Calculated properties

compound  method  remark  result
EI fragmentation Rh(CO)4 + e⁻ → [CO]⁺ + Rh(CO)3 + 2e⁻ (gas phase)  ωB97M-V//ωB97X-D3(BJ)  not checked against measurements  reaction threshold energy from thermochemistry at 0 K 15.04 eV
elementary step C2H4* → 2CH2* on CoAl(110) (Al/Co-terminated)  RPBE//rev-vdW-DF2  the program warned about an electronic state  energy barrier for the surface reaction from the adsorbed initial state 1.20 eV; transition-state energy relative to the gas-phase reactant 0.59 eV